Computed values

## ordered Ga0.5Al0.5Sb (No. 160)
r2SCAN meta-GGA results
crystallographic density D_x: 4.84 g/cc
formation energy with respect to competing phases: 2 meV/atom
cohesive energy per atom: 3.13 eV per atom